bare W(110) surface, surface W atom (bonded to 10 W, and to C and Co of the adsorbate; level with the adsorbate-free surface's top heavy atom) beside the adsorbed product of the step Co(C5H5)(CO)* → Co(C5H5)* + CO* (earlier: CoCp(CO)2 dissociates at its bond to CO), coverage 0.88 × 10¹⁴ cm⁻² by r²SCAN+rVV10 (remark: the product may have lower forms) => minimum bond distance r$_{min}$(W–W) 2.69 angstrom, maximum bond distance r$_{max}$(W–W) 3.19 angstrom, d(W–C_ads) 2.68 angstrom, d(W–Co_ads) 2.74 angstrom